How well do first-principles methods describe Mg2LaCu9 (P63/mmc)?

### Lattice constant a
| source | value | notes |
|---|---|---|
| LDA | 4.955 Å | calculated |
| measured | 5.073 Å | TbCu9Mg2 type |

### Lattice constant c
| source | value | notes |
|---|---|---|
| LDA | 15.8 Å | calculated |
| measured | 16.263 Å | TbCu9Mg2 type |